Calculated properties

r2SCAN+D4 gives SbBrF2 in P21/c a density ρ of 4.09 g/cm³ and a formation energy ΔEcp relative to the most competing phases of 49 meV atom⁻¹.
r2SCAN+U gives Mg16Ni21O40 in C2/m a density ρ of 5.18 g/cm³ and a formation energy ΔEcp relative to the most competing phases of 19 meV atom⁻¹.
DFT-r2SCAN predicts that ZnGe8S in Imm2 has a density ρ of 5.06 g/cm³, a formation energy ΔEcp relative to the most competing phases of 48 meV atom⁻¹ and a cohesion energy of 3.69 eV atom⁻¹.
r2SCAN+rVV10 gives ZnAl2GeSb4 in I-4 a density ρ of 4.92 g/cm³, a formation energy ΔEcp relative to the most competing phases of 22 meV atom⁻¹ and a cohesion energy of 3.17 eV atom⁻¹.
DFT-r2SCAN gives LiMnRu8 in P-6m2 a density ρ of 10.63 g/cm³, a formation energy ΔEcp relative to the most competing phases of 77 meV atom⁻¹, a cohesion energy of 5.47 eV atom⁻¹ and a DOS at the Fermi level of 0.84 per eV per atom.
r2SCAN+rVV10 predicts that ordered Ag3Sn1.5Ge2Si1.5P6 in R3 has a density ρ of 5.19 g/cm³, a formation energy ΔEcp relative to the most competing phases of -1 meV atom⁻¹ and a cohesion energy of 3.78 eV atom⁻¹.
r2SCAN+U predicts that TlCuO in P21/c has a density ρ of 8.28 g/cm³ and a formation energy ΔEcp relative to the most competing phases of 21 meV atom⁻¹.
r2SCAN+rVV10 gives Hg2Zn3Se5 in P21 a density ρ of 6.64 g/cm³, a formation energy ΔEcp relative to the most competing phases of 19 meV atom⁻¹ and a cohesion energy of 2.58 eV atom⁻¹.
r2SCAN+rVV10 predicts that PbCuScTe3 in Cmcm has a density ρ of 7.20 g/cm³, a formation energy ΔEcp relative to the most competing phases of 23 meV atom⁻¹ and a cohesion energy of 3.92 eV atom⁻¹.
DFT-r2SCAN predicts that TiV5B8 in P-4m2 has a density ρ of 5.38 g/cm³, a formation energy ΔEcp relative to the most competing phases of 16 meV atom⁻¹, a cohesion energy of 6.47 eV atom⁻¹ and a DOS at the Fermi level of 0.29 per eV per atom.
DFT-r2SCAN predicts that Sr5Ge2N6 in C2/c has a density ρ of 4.88 g/cm³, a formation energy ΔEcp relative to the most competing phases of -24 meV atom⁻¹ and a cohesion energy of 4.30 eV atom⁻¹.
DFT-r2SCAN predicts that Zn14Ta13S15 in P-4m2 has a density ρ of 8.01 g/cm³, a formation energy ΔEcp relative to the most competing phases of 199 meV atom⁻¹, a cohesion energy of 4.56 eV atom⁻¹ and a DOS at the Fermi level of 0.35 per eV per atom.
DFT-r2SCAN predicts that Zr2CN in R-3m has a density ρ of 6.88 g/cm³, a formation energy ΔEcp relative to the most competing phases of 8 meV atom⁻¹, a cohesion energy of 7.47 eV atom⁻¹ and a DOS at the Fermi level of 0.25 per eV per atom.
DFT-r2SCAN gives CuPt-type In0.5Ga0.5P a density ρ of 4.45 g/cm³, a formation energy ΔEcp relative to the most competing phases of 42 meV atom⁻¹ and a cohesion energy of 3.41 eV atom⁻¹.
r2SCAN+rVV10 predicts that SrLaZnGaSbAsO2 in R3m has a density ρ of 5.64 g/cm³ and a cohesion energy of 4.62 eV atom⁻¹.
r2SCAN+rVV10 predicts that Li2SrSiTe4 in I-42m has a density ρ of 4.48 g/cm³, a formation energy ΔEcp relative to the most competing phases of -3 meV atom⁻¹ and a cohesion energy of 3.50 eV atom⁻¹.
r2SCAN+rVV10 predicts that HfSeS in P21/m has a density ρ of 6.69 g/cm³, a formation energy ΔEcp relative to the most competing phases of 2 meV atom⁻¹ and a cohesion energy of 5.83 eV atom⁻¹.
DFT-r2SCAN gives Li2Pd3B in P4132 a density ρ of 7.36 g/cm³, a formation energy ΔEcp relative to the most competing phases of -61 meV atom⁻¹, a cohesion energy of 4.06 eV atom⁻¹ and a DOS at the Fermi level of 0.36 per eV per atom.
DFT-r2SCAN gives NaLa3In2Se8 in I-42d a density ρ of 5.36 g/cm³ and a cohesion energy of 4.34 eV atom⁻¹.
r2SCAN+rVV10 gives Ba3Si4C2 in I4/mcm a density ρ of 3.80 g/cm³, a formation energy ΔEcp relative to the most competing phases of 129 meV atom⁻¹ and a cohesion energy of 4.92 eV atom⁻¹.
DFT-r2SCAN gives YScO3 in Ibca a density ρ of 4.51 g/cm³, a formation energy ΔEcp relative to the most competing phases of 38 meV atom⁻¹ and a cohesion energy of 7.16 eV atom⁻¹. In the lab, YScO3 (perovskite, Pnma) shows a density of 4.931 g/cm³ (from unit-cell volume).
r2SCAN+U gives NiSiTeO6 in P312 a density ρ of 5.69 g/cm³ and a formation energy ΔEcp relative to the most competing phases of 73 meV atom⁻¹.
r2SCAN+rVV10 gives NaAgSe2 in C2/m a density ρ of 4.73 g/cm³, a formation energy ΔEcp relative to the most competing phases of 94 meV atom⁻¹, a cohesion energy of 2.89 eV atom⁻¹ and a DOS at the Fermi level of 0.16 per eV per atom.
DFT-r2SCAN predicts that Cu8GeS6 in Pmn21 has a density ρ of 5.25 g/cm³, a formation energy ΔEcp relative to the most competing phases of 79 meV atom⁻¹ and a cohesion energy of 3.75 eV atom⁻¹. When it is measured, the density is 5.24 g/cm³ (α, experimental density).